At the r²SCAN+rVV10 level, monoclinic Sn4SeS3 [Cm] shows a volume of 25.0 Å³/atom.
According to r2SCAN, the (110) surface of RhPtGe [F-43m] (10.1 Å film) has a surface energy of 1.68 J/m2.
At the r2SCAN level, tetragonal BiGaIn6 [P4/mmm] shows a density of states within about 0.4 eV of the Fermi level of 0.442 states/eV per atom.
At the r2SCAN level, cubic PtNiFe6N2 [Fm-3m] shows a calculated band gap of 0.00 eV.
At the r2SCAN level, the (110) face of orthorhombic SnTi3 [Cmcm] (15.0 Å thick film) shows a density of states within about 0.2 eV of the Fermi level of 1.093 states/eV per atom.
According to PBEsol, a neutral Cd monovacancy in monoclinic SnCdSiO5 [C2/c] (48-atom supercell, elemental reference states) has a formation energy of 5.57 eV.
At the r²SCAN+SOC level, the (100) face of tetragonal Rh4Ir5 [I4/mmm] (16.1 Å thick film) (remark: doubtful: it includes the strain energy of another functional's geometry) shows a surface energy of 2.78 J/m2.
At the vdW-DF-C09 level, SbH4I [P4/nmm] shows a bulk modulus of 21 GPa.
According to LDA, orthorhombic ZrMgN2 [Pnma] (remark: doubtful: it includes the strain energy of another functional's geometry) has a formation energy of -1.65 eV/atom.
At the SevenNet-0 (machine-learned potential) level, triclinic GaInB2As4 [P1] shows an elastic Debye temperature of 267.4 K.
According to r²SCAN+SOC, the (11-20) face of hexagonal InTi4SiC2 [P-6m2] (6.1 Å thick film) (remark: doubtful: it includes the strain energy of another functional's geometry) has a surface energy of 2.35 J/m2.
According to OFR2, a Nb atom occupying a Zr lattice site (4-fold site) in tetragonal AlNi4Zr5 [P4/m] (1/15 substitution) has a density of states within about 0.4 eV of the Fermi level of 0.799 states/eV per atom.
At the PBEsol level, hexagonal In3Pt2RhMg3 [P-62m] shows a density of states within about 0.2 eV of the Fermi level of 0.495 states/eV per atom.
According to MACE-MPA-0 (machine-learned potential), neutral S on the Bi site in orthorhombic BiMnS2Cl [Pnma] (40-atom supercell, elemental reference states) (remark: not the ground state) has a formation energy of 2.06 eV.
At the HSE12 level, the (10-10) face of hexagonal Al3Ga2PtSc3 [P-62m] (5.8 Å thick film) shows a work function of 3.79 eV.
According to HSE06, cubic CoRuHfSc [F-43m] (remark: doubtful: it includes the strain energy of another functional's geometry) has a formation energy of -0.58 eV/atom.